Computed values

According to DFT (r2SCAN), BaMnNi3ZnInGeAs (P4/nmm) has a shear modulus of 31 GPa and an elastic modulus (E) of 82 GPa. According to r2SCAN+D4, Bi2PoTeS (P21/m) has a shear modulus of 17 GPa and an elastic modulus (E) of 43 GPa. According to r2SCAN+U, Ti2O3 (C2/c) has a shear modulus of 72 GPa and an elastic modulus (E) of 191 GPa. When Ti2O3 (α-Al2O3 type, R-3c) is measured, the shear modulus is 94.51 GPa (296 K, Hill average of single-crystal constants, ultrasonic pulse). At the DFT (r2SCAN) level, W2Be2C3 (P63/mmc) shows a shear modulus of 272.4 GPa and an elastic modulus (E) of 639 GPa. At the DFT (r2SCAN) level, HfMn3Rh4 (Im-3m) shows a shear modulus of 87 GPa and an elastic modulus (E) of 225 GPa. According to r2SCAN+U, NiRuTaO6 (Cmmm) has a shear modulus of 91 GPa and an elastic modulus (E) of 238 GPa. According to DFT (r2SCAN), Co2PdGa3 (P-3m1) has a shear modulus of 67 GPa and an elastic modulus (E) of 177 GPa. According to r2SCAN+rVV10, SrAs2O6 (P63/mcm) has a shear modulus of 64.1 GPa and an elastic modulus (E) of 165 GPa. At the DFT-PBEsol level, K2CoP (Amm2) shows a shear modulus of 12 GPa and an elastic modulus (E) of 31 GPa. At the r2SCAN+U level, V5O8 (Pbca) shows a shear modulus of 101 GPa and an elastic modulus (E) of 262 GPa. According to DFT (r2SCAN), Co3Cu5 (Pmmm) has a shear modulus of 68 GPa and an elastic modulus (E) of 181 GPa. According to DFT (r2SCAN), TiWC2 (R-3m) has a shear modulus of 229.5 GPa and an elastic modulus (E) of 557 GPa.